Relaxed structures from a DFT study of the reaction WO2Cl2* → WOCl2* + O* on Si-terminated tetragonal WSi2(112) precovered with 4.8 CH3 per nm²

They can include metastable forms and reference structures, such as a clean host or a free molecule. Learned potentials proposed many of the starting structures, and made any amorphous part.

A slab (C6H18Si60W24), relaxed in rev-vdW-DF2 with the first 48 atoms held:
108
Lattice="12.8777 0 0 -3.2607 9.6582 0 0 0 25" pbc="T T F"
Si 3.079 3.092 6
Si 9.518 3.092 6
Si -0.154 6.311 6
Si 6.285 6.311 6
Si 3.051 9.531 6
Si 9.49 9.531 6
Si 5.51 2.3 6.67
Si 11.949 2.3 6.67
Si 2.276 5.519 6.67
Si 8.715 5.519 6.67
Si -0.957 8.739 6.67
Si 5.482 8.739 6.67
W 1.479 1.485 7.322
W 7.918 1.485 7.322
W 4.685 4.705 7.322
W 11.124 4.705 7.322
W 1.451 7.924 7.322
W 7.89 7.924 7.322
Si 3.887 0.671 7.973
Si 10.326 0.671 7.973
Si 0.654 3.89 7.973
Si 7.093 3.89 7.973
Si 3.86 7.109 7.973
Si 10.299 7.109 7.973
Si 3.085 3.098 8.643
Si 9.524 3.098 8.643
Si -0.148 6.317 8.643
Si 6.29 6.317 8.643
Si 3.057 9.537 8.643
Si 9.496 9.537 8.643
W 5.493 2.283 9.294
W 11.932 2.283 9.294
W 2.26 5.503 9.294
W 8.699 5.503 9.294
W -0.973 8.722 9.294
W 5.465 8.722 9.294
Si 1.462 1.468 9.946
Si 7.901 1.468 9.946
Si 4.668 4.688 9.946
Si 11.107 4.688 9.946
Si 1.435 7.907 9.946
Si 7.874 7.907 9.946
Si 3.893 0.676 10.616
Si 10.332 0.676 10.616
Si 0.66 3.896 10.616
Si 7.099 3.896 10.616
Si 3.866 7.115 10.616
Si 10.304 7.115 10.616
W -0.159 6.3 11.235
W 9.494 9.54 11.25
W 3.073 9.552 11.245
W 3.078 3.102 11.254
W 9.528 3.099 11.261
W 6.293 6.321 11.259
Si 5.511 2.299 11.877
Si 11.943 2.313 11.876
Si 2.241 5.544 11.883
Si 8.725 5.517 11.893
Si -0.931 8.706 11.885
Si 5.48 8.74 11.88
Si 1.467 1.451 12.751
Si 7.894 1.467 12.794
Si 4.649 4.677 12.783
Si 11.143 4.739 12.777
Si 7.865 7.9 12.791
Si 1.315 7.782 13.042
W 3.911 0.683 13.129
W 7.101 3.914 13.136
W 3.873 7.127 13.132
W 10.319 7.143 13.143
W 10.351 0.693 13.167
W 0.7 3.918 13.185
Si 2.997 9.481 13.826
Si 9.476 9.485 13.849
Si 3.074 3.034 13.852
Si 9.47 3.105 13.853
Si 6.24 6.279 13.862
Si 12.021 2.292 14.335
Si -0.302 6.181 14.318
Si 5.541 2.355 14.502
Si 2.424 5.485 14.5
Si 8.689 5.629 14.515
Si -0.939 8.803 14.486
Si 5.494 8.783 14.501
C -0.575 5.87 16.204
C 5.548 2.32 16.404
H -0.472 4.795 16.413
C 2.675 5.453 16.389
C 8.583 5.56 16.419
C 5.502 8.787 16.403
C -0.966 9.088 16.372
H 2.091 0.501 16.534
H -1.581 6.201 16.49
H 3.744 5.251 16.569
H 7.659 5.055 16.735
H 8.518 0.14 16.766
H 4.812 1.608 16.805
H 6.553 2.038 16.755
H 5.325 3.327 16.794
H 9.442 5.01 16.831
H 0.15 6.413 16.827
H 2.448 6.442 16.818
H 8.596 6.582 16.832
H 4.779 8.069 16.816
H 6.512 8.535 16.763
H 0.021 8.862 16.804
H 2.07 4.688 16.895
H -1.732 8.494 16.89
